Simulation summary

crystal  symmetry  method  result
rhombohedral AuPt2Rh  R-3m  r²SCAN  density of states at the Fermi level with spin-orbit coupling 1.07 per eV per atom
cubic BiPd7  Fm-3m  r²SCAN  density of states at the Fermi level with spin-orbit coupling 1.12 per eV per atom
monoclinic CuPt5Mg6  P2/m  r²SCAN  density of states at the Fermi level with spin-orbit coupling 0.22 per eV per atom; cohesive energy including spin-orbit coupling 4.07 eV per atom
orthorhombic AuPd2Sr2  Immm  r²SCAN  density of states at the Fermi level with spin-orbit coupling 0.30 per eV per atom
tetragonal V4SbSe8  I-4m2  r²SCAN  density of states at the Fermi level with spin-orbit coupling 0.27 per eV per atom
trigonal Sn2Ni4Sc3  P-3m1  r²SCAN  density of states at the Fermi level with spin-orbit coupling 0.65 per eV per atom
cubic Zn4WNb  F-43m  r²SCAN  density of states at the Fermi level with spin-orbit coupling 0.39 per eV per atom; cohesive energy including spin-orbit coupling 3.39 eV per atom
YPt2CuSi2  P-3m1  r²SCAN  density of states at the Fermi level with spin-orbit coupling 0.45 per eV per atom; cohesive energy including spin-orbit coupling 5.48 eV per atom